Hf3MoW2N6 in P3
functional: DFT-r2SCAN
remark: doubtful: it includes the strain energy of another functional's geometry
mixing enthalpy with respect to P-6 HfWN2 and P-6 HfMoN2: 1.648 meV atom⁻¹